Computed values

3R-molybdenum disulfide, Cr at an interstitial site (Cr_i); HSE06; distance from the Cr atom to its nearest neighbour, S (charge +2) 2.40 Å; distance from the Cr atom to its nearest neighbour, S (charge +1) 2.40 Å; distance from the Cr atom to its nearest neighbour, S (charge 0) 2.39 Å
zinc-blende cadmium sulfide [No. 216], Cr at an interstitial site (Cr_i); HSE06; distance from the Cr atom to its nearest neighbour, S (charge +3) 2.29 Å; distance from the Cr atom to its nearest neighbour, S (charge +1) 2.53 Å